DFT results

formula; symmetry; system; theory; remark; result
α-cristobalite SiO2(101) with 4.9 single silanols per nm²; -; "O atom (in C2H6AlO; bonded to C and Al; accepting an H bond from O) of the adsorbed product of the step O-AlMe2* + N2O → O-AlMe(OMe)* + N2 (earlier: AlMe3 monomer binds at O-H and loses Me as CH4), coverage 0.61 per nm²"; r²SCAN ΔSCF on r²SCAN+rVV10 geometries; "its lab check passed, but had no case like this; the product may have lower forms"; "O 1s binding energy (referenced to the vacuum level of the adsorbate-free surface, calibrated to one measured line) 537.19 eV; O 1s relative binding energy (substrate line set to zero) -0.78 eV; initial-state term of ΔE_B(O 1s) relative to the substrate line -0.86 eV; ΔBE_final(O 1s) vs. substrate peak 0.08 eV"
initially bare Mo(110), then modified (added Br: 1.2 per nm²); -; recoil ejection of MoBr from the surface, kick along the outward normal to the group MoBr as a whole with ligands that it shared with its neighbours, which has 10 Mo-Mo and 2 Br-Mo bonds to the surface and whose Mo lies 2.09 Å below the highest atom, 0.84 nm² cell at 0 K; r²SCAN; -; "mean length of its Mo-Mo bonds to the surface before the kick 2.88 Å; mean length of its Br-Mo bonds to the surface before the kick 2.72 Å; pre-kick Mo-Br bond length in the group 2.66 Å; summed Bader atomic charges of the moiety before the momentum kick -0.43 e; net atomic charge from Bader analysis of the Mo atom about to be kicked 0.10 e; average Bader charge on the bonded Mo neighbours prior to recoil 0.02 e"
a-GaZnO (Ga:Zn = 1:5); -; "O atom (bonded to 4 Zn; 3.52 Å from the defect) at interstitial H (charge -1; as a hydroxyl; nearest metals Zn at 2.3 Å, Zn at 2.3 Å, Zn at 2.4 Å, Zn at 2.6 Å and Zn at 2.9 Å)"; LAK on r²SCAN geometries; "such values missed their lab check; a learned potential made the glass; it may ionize in a larger cell; metals trap two of the electrons, and in HSE06 such forms are almost never as stable as charge +1; includes a lasting rearrangement of the glass"; C_Q(¹⁷O) -1.73 MHz
bare NiSi(010), in the setting Pnma, whose b is the shortest axis; -; "Cl atom (in Cl4W; bonded to W, and to Si of the surface) of reacted WCl5 (split into Cl4W (on Ni and Si) and Cl (on Si)), coverage 0.89 per nm²"; r²SCAN ΔSCF on r²SCAN+rVV10 geometries; "its lab check passed, but had no case like this; the thin slab distorts; the surface is metastable, as it has a lower form; other products may be lower"; binding energy of the Cl 2p3/2 photoemission line (zero at the Fermi level, calibrated using one measured line) 199.11 eV
an O vacancy in amorphous Ga-Zn oxide (Ga:Zn = 1:1); -; mean over sites; HSE06 (relaxed in HSE06) + transition-state theory with r²SCAN prefactors; "a learned potential made the glass; not checked against measurements; leaves out hops that are too fast for the theory, which lowers the mean"; "order of magnitude (log10) of the per-second rate of the vacancy's lowest-barrier move at 250 °C, charge state +2 5.1; order of magnitude (log10) of the per-second rate of the vacancy's lowest-barrier move at 400 °C, charge state +2 6.8"
AlN; P63mc; Sc on Al's site at the threading edge (a-type) dislocation, Burgers vector 1/3⟨11-20⟩, line along [0001], glide plane (1-100), core structure: 4 ring, one defect per 10.0 Å of line; r²SCAN; -; "d_NN(Sc) at the dislocation core, q = 0 2.19 Å; Löwdin charge on Sc at the dislocation core in charge state 0 1.31 e; core-centre distance of the minimum-energy site, charge 0 0.4 Å; percentage excess in Voronoi volume, in the pristine core, at its preferred site in charge state 0 8.5 %"
initially bare Rh(111), after adsorbing 16.1 O per nm²; -; 0.75 nm² cell; r²SCAN+rVV10; "from a provisional projection; r2SCAN+rVV10's magnetism here may be an artefact"; "ICOHP_avg,before of retained Rh–Rh back bonds for surface Rh that ends up bonded to 3 added O -1.27 eV; post-modification mean ICOHP of surviving Rh-Rh back bonds at surface Rh bonded to 3 added O -0.89 eV"
m-hafnium dioxide; -; fluorine–indium defect pair (F_{O}–In_{Hf}), charge -1, spin 1/2, on the O site with 3 Hf at a mean 2.08 Å, about C1 symmetry, nucleus: O with 3 Hf at 2.11 to 2.20 Å and 1 In at 2.29 Å, 2.29 Å from the atom with the most spin; HSE; this charge is never the stable one; "¹⁷O A_iso -44.3 MHz; axial component of the ¹⁷O hyperfine tensor, (A∥ − A_iso)/2 -3.16 MHz; ¹⁷O nuclear quadrupole coupling e²Qq/h 0.61 MHz; η_Q 0.82; spin-up minus spin-down electron count in the atom's Voronoi cell 0.036 electrons; s-projected spin magnetization within the atom's PAW sphere 0.005 electrons"
sinoite (disilicon dinitride oxide); -; nickel substitutional on silicon (Ni_{Si}), charge -1, spin 3/2, about C1 symmetry, nucleus: Ni with 1 O at 1.78 Å and 3 N at 1.87 to 1.88 Å, part of the defect and with the most spin; HSE; -; "spin-up minus spin-down electron count in the atom's Voronoi cell 2.069 electrons; s-projected spin magnetization within the atom's PAW sphere 0.001 electrons; p-orbital spin population in the atom's PAW sphere 0.049 electrons; d-orbital spin population in the atom's PAW sphere 1.950 electrons"
gaseous MgCp(iPr); -; name: (cyclopentadienyl)(isopropyl)magnesium; ωB97M-V//ωB97X-D3(BJ); -; ΔE_relax (cation, neutral geometry → cation geometry) -0.73 eV
polar orthorhombic (Pca21) ZrO2 with La on 6.25% of the cation sites and compensating vacancies on 1.56% of the O sites; -; clamped to the polar phase's (001) plane at -3% biaxial strain, in its own lowest orientation, one quasi-random Zr30La2O63 cell; DFT-LDA; not checked against measurements; total energy relative to the ferroelectric orthorhombic (Pca2_1) film -55.7 meV per formula unit
CH3CHCCHCCHCH/CoSi2(110) with mixed Co/Si termination; -; -; r²SCAN+rVV10//rev-vdW-DF2; the same calculation in rev-vdW-DF2 missed its lab check; ΔE_form (ref. CH4(g) and H2(g)) 6.51 eV
amorphous Ga-Zn oxide (Ga:Zn = 5:1); -; "Ga atom (with a share of the trapped electrons; neighbours O at 1.86, 1.97 and 1.98 Å; nearest metal Ga at 2.51 Å; 1.26 Å from the defect) at an O vacancy (charge 0; the missing O was bonded to 3 Ga; nearest metals Ga at 1.3 Å, Ga at 1.4 Å, Ga at 3.0 Å, Ga at 3.2 Å and Ga at 3.5 Å)"; r²SCAN; "such values missed their lab check; a learned potential made the glass; includes a lasting rearrangement of the glass"; "⁷¹Ga NMR quadrupolar coupling parameter C_Q 30.3 MHz; asymmetry parameter η of the electric field gradient tensor 0.62"
C; Fd-3m; Fe on C's site, charge +1, spin 1/2, about D2d symmetry, nucleus: C with 4 C at 1.54 to 1.55 Å, 2.96 Å from the atom with the most spin, mean of 12 alike; PBEsol on HSE06 geometries; not a gapped ground state in this method; "isotropic ¹³C hyperfine coupling constant -0.83 MHz; anisotropic ¹³C HFC A_aniso (A∥ = A_iso + 2A_aniso) 0.61 MHz; spin-up minus spin-down electron count in the atom's Voronoi cell 0.001 electrons"
NH2NH adsorbed on Ru(0001) precovered with 1.3 dmpd per nm²; -; 1.59 nm² cell, dmpd: 2,4-dimethylpentadienyl; optB88-vdW//rev-vdW-DF2; "the same calculation in rev-vdW-DF2 missed its lab check on clean surfaces; the clean surface's cell may differ in width"; adsorption energy penalty vs. the clean surface (positive = weaker binding) 0.30 eV
SiH2I/NbSi2(10-12) (Si termination, N(CH3)2 precoverage 3.9 nm⁻²); -; lateral cell area: 1.53 nm²; r²SCAN+rVV10//rev-vdW-DF2; "the same calculation in rev-vdW-DF2 missed its lab check on clean surfaces; the layer rearranges into a higher form than its reference, and a lower one may exist"; E_form (ref. SiH4(g), HI(g), H2(g)) -1.45 eV
non-defective Si-N bond near the Si3N4-on-Al0.25Ga0.75N interface (polar faces); -; 1.1 Å into the amorphous Si3N4 from interface 2, the N face, (000-1), of Al0.25Ga0.75N against Si3N4, total charge 0, reaction: Si-N + H2 → Si-H + H-N; r²SCAN; "one path at one site in one model; the bonds that change differ from those named; not checked against measurements"; "forward reaction barrier 2.36 eV; back-reaction barrier, E_b,rev 2.18 eV; ΔE = E_final − E_initial 0.18 eV"
monoclinic β polymorph of Ga2O3 (C2/m) with Ga-site P doping (site fraction 4.17%, dopant density 1.6×10²¹/cm³); -; periodic supercell, dopant charge state q = 0, site next to 4 O, undoped r2SCAN cell parameters, site point group m, SOC not included; r²SCAN; "not checked against measurements; another form is close in energy, and other methods may prefer it; the conduction band edge is ill-defined"; "E(lowest split CBM level, doped) − E_CBM(undoped) -0.888 eV; spectral weight of the lowest sublevel of the split CBM 44 %; dopant-induced shift of the second-lowest CBM sublevel 0.522 eV; Bloch spectral weight of the next-to-lowest level of the split CB edge 52 %"
La–Pb pair (neutral atoms, isolated); -; in the lowest electronic state located; scalar-relativistic r²SCAN; -; "ε_HOMO(R = 0.9 Å) -3.19 eV; ε_HOMO(R = 1 Å) -3.29 eV; ε_HOMO(R = 1.1 Å) -3.03 eV; ε_HOMO(R = 1.2 Å) -2.43 eV; ε_HOMO(R = 1.3 Å) -2.46 eV; ε_HOMO(R = 1.4 Å) -2.72 eV"
InAl3As4; P-43m, no. 215; potassium substitutional on indium (K_{In}), chemically ordered alloy; r²SCAN; this charge state isn't settled; Q_Bader(K), q = +1 0.75 e
reaction Hf(cyclo[CCHCHCHCH])Cp(NH)Cl* → Hf(cyclo[CCHCHCHCH])CpCl* + NH* on Hf/N-terminated HfN(100); -; -; rev-vdW-DF2; -; "stretched Hf-N bond length in the TS geometry (bond breaking) 3.64 Å; magnitude of the imaginary vibrational wavenumber at the saddle point, slab kept rigid 138 1/cm; net Bader charge of the adsorbate at the transition state -1.80 e; ZPE difference between transition state and initial state -0.06 eV"
one additional Cl atom incorporated in an amorphous Ta50C25N25 matrix; -; averaged over cells, 50% occupancy of the most stable site in equilibrium with ideal Cl2 gas; PBEsol on rescaled r²SCAN geometries; "not checked against measurements; a site's energy may be too low, if the glass itself settled; a most stable site has a host atom moved to another place, and a lower one may have been missed; the glass itself settled at a site, which makes this unsure; a learned potential made the glass"; "common logarithm of the gas pressure p (bar) at 25 °C -20.9; common logarithm of the gas pressure p (bar) at 100 °C -14.8; common logarithm of the gas pressure p (bar) at 400 °C -4.1"
amorphous In-Ga-Zn oxide (In:Ga:Zn = 3:2:1); -; O atom (bonded to 4 In at 2.14 to 2.27 Å), defect-free, quenched sample 5; LAK on r²SCAN geometries; "such values missed their lab check; a learned potential made the glass"; C_Q(¹⁷O) -1.31 MHz
borophosphosilicate glass with three B and two P to 14 Si (modelled as Si28B6P4O75); -; reaction B-O + HBr → B-Br + H-O of one molecule with one B-O bond, at one 1.35 Å bond picked for a low product, with the attacked B bonded to 3 O, and the leaving O to 1 B and 1 Si at an angle of 134° to the bond; r²SCAN+rVV10; "not checked against measurements; the glass is a bond-switching model"; reactant complex energy with respect to the isolated molecule and the empty glass 0.12 eV
Mo(CH3NCH2) adsorbed on Si-terminated Mo3Si(110) precovered with 17.7 Si per nm²; -; 1.35 nm² cell; RPBE//rev-vdW-DF2; "the same calculation in rev-vdW-DF2 missed its lab check on clean surfaces; the surface itself rearranges; the search may have missed a lower arrangement of the layer"; "formation energy taking Mo(s), CH4(g), NH3(g) and H2(g) as the reference states 2.53 eV; adsorption energy penalty vs. the clean surface (positive = weaker binding) -0.62 eV"
HfZrO4 (hafnium zirconate); Pc, no. 7; tantalum–yttrium defect pair (Ta_{Hf}–Y_{Hf}), polar orthorhombic phase, Hf and Zr in alternate (001) planes, charge 0, atom: Ta with 7 O at 1.89 to 2.22 Å, part of the defect; r²SCAN; -; ground-state partial charge on tantalum from Bader analysis 2.93 e
cubic lanthanum(III) oxide; -; fluorine substitutional on oxygen (F_{O}), optimal growth conditions for doping, F at -6.34 eV and O at -6.12 eV on a chemical-potential scale where the pure elements are 0; r²SCAN with HSE06 band edges; not checked against measurements; "defect formation energy at the valence band maximum (q = +1) -3.82 eV; ΔH_f (E_F = E_VBM + E_g/2) -1.35 eV"
gaseous Zr(OMe)4(OMe2)⁻; -; doublet, in loosely held pieces, anion of: (dimethyl ether)tetramethoxozirconium; ωB97X-D3(BJ); -; d_min(Zr–O) 2.021 Å
Al3Sc; Pm-3m; L12 structure, in tension along [210], other stresses relaxed; RPBE; -; "true axial stress σ_t under 15% tensile strain 9.74 GPa; true axial stress σ_t under 17.5% tensile strain 10.0 GPa; true axial stress σ_t under 18.8% tensile strain 9.94 GPa; true axial stress σ_t under 20% tensile strain 9.24 GPa"
a-InZnO (In:Zn = 1:3); -; "Zn atom (bonded to 4 O; 3.60 Å from the defect) at interstitial H (charge -1; as H on metal; nearest metals Zn at 1.6 Å, Zn at 1.7 Å, Zn at 2.7 Å, In at 2.9 Å and Zn at 3.2 Å)"; HSE06 on r²SCAN geometries; "such values missed their lab check; a learned potential made the glass; usually not the lowest form at this charge; includes a lasting rearrangement of the glass"; zinc-67 quadrupolar coupling C_Q -22.8 MHz
InGaZnO4 in non-crystalline form; -; reaction In-O + HF → In-F + H-O of one molecule with one In-O bond, one typical site: 2.13 Å bond, attacked In with 6 O neighbors, leaving O with 1 Ga and 2 In neighbors, angles to the bond 98° and 136°; r²SCAN+rVV10; "this method missed its lab check on reaction energies; a learned potential made the glass; other bonds change too; the search is unsure in glasses with a metal; the molecule falls apart with no barrier; the attacked bond doesn't fully break"; reaction energy relative to the gas-phase molecule and the pristine glass (negative = exothermic) -0.73 eV
MgO; Fm-3m; Ga on Mg's site next to a vacancy of Mg, charge +1, spin 1, about C2v symmetry, nucleus: Mg with 6 O at 2.06 to 2.14 Å, 2.14 Å from the atom with the most spin, mean of 4 alike; HSE; -; "²⁵Mg nuclear quadrupole coupling constant 2.49 MHz; η_Q 0.70; spin-up minus spin-down electron count in the atom's Voronoi cell -0.005 electrons; s-projected spin magnetization within the atom's PAW sphere -0.001 electrons; p-orbital spin population in the atom's PAW sphere -0.001 electrons; d-orbital spin population in the atom's PAW sphere -0.001 electrons"